* L12 AgPt3 (space group Pm-3m, No. 221), substitutional gold impurity at the silver site, 1 in every 8 substituted: PBE density of states within about 0.4 eV of the Fermi level 0.917 states/eV per atom
* RhCuAl4 (space group I422, No. 97), neutral rhodium-site vacancy, supercell size: 24 atoms: PW91 density of states within about 0.4 eV of the Fermi level 0.418 states/eV per atom
* Mg6SnAs (space group Amm2, No. 38), substitutional silver impurity at the magnesium site (next to 10 Mg and 2 Sn), 4.17% Ag doping: LDA density of states within about 0.4 eV of the Fermi level 0.349 states/eV per atom
* Pt10AuAlAsP (space group Pmm2): PBE density of states within about 0.4 eV of the Fermi level 0.468 states/eV per atom, energy of mixing from Pt10AuAlP2 and Pt10AuAlAs2 in the Pmmm structure 3.620 meV/atom
* BaPd2SbBi (space group Pmm2, No. 25), neutral barium-site vacancy (next to 6 Bi, 9 Pd and 3 Sb), supercell size: 30 atoms: PBE density of states within about 0.4 eV of the Fermi level 0.550 states/eV per atom
* YAuZn4 (space group P6/mmm, No. 191): r²SCAN density of states within about 0.4 eV of the Fermi level 0.359 states/eV per atom
* SnPt2Se6 (space group P-3m1): optB88-vdW density of states within about 0.4 eV of the Fermi level 0.187 states/eV per atom
* Ge3Si2C (space group P3m1, No. 156), substitutional gallium impurity at the silicon site (next to 4 Ge), 1 in every 8 substituted: PBEsol density of states within about 0.4 eV of the Fermi level 0.137 states/eV per atom